Q: What does r2SCAN give for TiMnAl in Cmcm?
A: The calculated bandgap is 0.00 eV.